First-principles data

| Compound | Space group | System | Method | Remark | Result | experimental value |
|---|---|---|---|---|---|---|
| BaMgH4 (110) surface | Cmcm | d_slab = 3.9 Å | PBEsol+D3(BJ) | - | ionization potential (IP) 4.56 eV | - |
| Ba3Ru2BiO9 | P-3m1 | neutral Ru vacancy, 30-atom cell, from the pure elements | mBEEF | doubtful: it includes the strain energy of another functional's geometry | formation energy E_f 3.32 eV | - |
| Co2Ni3Si10 | I4/mmm | - | WC | - | DOS within ~0.4 eV of EF 0.179 states/eV per atom | - |
| layered LiNbO2 | - | cobalt-for-niobium substitution (Co_Nb), doped with 12.5% cobalt | r2SCAN | - | lattice parameter a 2.896 angstrom; lattice constant c 10.39 angstrom; mean distance between the dopant and its 6 nearest neighbours 2.135 angstrom; ΔV_atom/V_atom -0.941 % | - |
| Be2HgZnTe4 | Cm | - | r2SCAN | - | lattice parameter a 7.295 angstrom; b 4.215 angstrom; lattice constant c 14.13 angstrom; mass density 6.071 g/cc; mean NN distance 2.546 angstrom; average distance from Te to its 4 nearest neighbors 2.611 angstrom | - |
| Cu2SnP2 (11-20) surface | P-3m1 | d_slab = 5.7 Å | HSE06 | - | DOS within ~0.2 eV of EF 0.428 states/eV per atom | - |
| In2GaNSb2 (11-20) surface | P3m1 | d_slab = 6.2 Å | r²SCAN+D3(BJ)+SOC | doubtful: it includes the strain energy of another functional's geometry | surface energy 0.45 J/m² | - |
| FeNi6Ge | P4/mmm | neutral vacant germanium site (Vac_Ge), 32-atom simulation cell | PBEsol+DMFT | - | maximum long-time d-shell magnetic moment in the paramagnetic phase 2.595 μB; max. instantaneous d moment 2.803 μB | - |
| CsRbNa2Se2 | P4mm | neutral vacant rubidium site (Vac_Rb), 24-atom supercell, referenced to the pure elements | LDA | doubtful: it includes the strain energy of another functional's geometry | formation energy E_f 2.92 eV | - |
| B1 ZnSe | - | - | r2SCAN | - | isotropic Poisson ratio (VRH) 0.280; vL (polycrystal) 4.637 km s⁻¹; speed of sound (shear waves, polycrystal) 2.562 km s⁻¹; Debye temperature from elastic wave velocities 319.7 K | ZnSe (F-43m): Poisson's ratio = 0.28 (polycrystal, CVD), longitudinal speed of sound = 4.27 km/s (298 K), transverse speed of sound = 2.46 km/s; ZnSe (cubic, F-43m): Debye temperature = 273 K (300 K) |
| Zr2S3 (010) surface | C2/m | d_slab = 5.4 Å | LDA | - | DOS within ~0.2 eV of EF 0.614 states/eV per atom | - |
| K2PdNiH6 | P-3m1 | - | SG4 | - | DOS within ~0.4 eV of EF 0.102 states/eV per atom | - |
| V2Ni3 (110) surface | Cmcm | d_slab = 8.3 Å | MEAM (force field) | - | surface energy 2.30 J/m² | - |
| TiPt2 | Immm | (010) surface, 7.5 Å film | HSE06 | - | calculated band-gap energy 0.00 eV | - |
| β-Ta2N | - | - | TASK | - | DOS within ~0.4 eV of EF 0.324 states/eV per atom | - |
| BaIr2BAs | I4mm | - | r²SCAN+SOC | - | DOS within ~0.4 eV of EF 0.324 states/eV per atom | - |